| Compound | System | Method | Remark | Isotropic HFCC of ²⁹Si [MHz] | Anisotropic ²⁹Si hyperfine constant b (A∥ = a + 2b) [MHz] |
|---|---|---|---|---|---|
| Si (silicon) | Te-vacancy complex (Te_Si–V_Si), charge -1, spin 1/2, about Cs symmetry, nucleus: Si with 3 Si at 2.36 to 2.40 Å, with the most spin, mean of 2 alike | r2SCAN on HSE06 geometries | the isotropic part lacks core polarization | -336 | -22.6 |